{"formula": "W substituting for Ti at the (011) twin boundary in C54 TiSi2", "case": "solute coverage 3.53 nm⁻², axes a < b < c", "xc": "r2SCAN + Landauer transport", "remark": "this method missed its lab check on pure metals' clean boundaries; the solute hardly binds there; the solute's site lies off the boundary plane; may not be converged", "specific resistance added to the clean boundary's [fΩ m²]": 0.568, "specific resistance [fΩ m²]": 1.39, "mean electron reflection probability [%]": 46.0, "Landauer conductance per area [×10¹⁵ S/m²]": 0.3300}
{"formula": "F in place of one Cu atom 4.1 Å below the Cu(111) surface", "xc": "BEEF-vdW on rescaled rev-vdW-DF2 geometries", "remark": "the same calculation in rev-vdW-DF2 missed its lab check on pure metals", "substitution energy (F taken from gaseous HF minus ½ H2, Cu returned to solid Cu) [eV]": 1.65}
{"formula": "(10-10) surface of AlN with one NH2 group bound to each outermost aluminum atom and one hydrogen atom to each outermost nitrogen atom", "case": "O atom (in C3H9AlNO; bonded to C and Al; accepting 2 H bonds from N) of the adsorbed product of the step N-AlMe(OiPr)* + NH3 → N-Al(NH2)(OiPr)* + CH4 (earlier: AlMe2(OiPr) monomer binds at N-H and loses Me as CH4), areal coverage of 1.08 per square nanometer", "xc": "r2SCAN ΔSCF on r2SCAN+rVV10 geometries", "remark": "its lab check passed, but had no case like this; the product may have lower forms", "core-level O 1s binding energy (from the vacuum level of the adsorbate-free surface, calibrated to one measured line) [eV]": 535.37}
{"formula": "cyclo-C(CC)CCC(CH3)(O)CHCH_ads at the Ru(10-11) surface", "xc": "rev-vdW-DF2", "shortest bond from adsorbate C to surface Ru [Å]": 2.04, "shortest bond from adsorbate O to surface Ru [Å]": 2.03, "longest C-C bond length within the adsorbate [Å]": 1.55, "C-O bond length within the adsorbate [Å]": 1.47}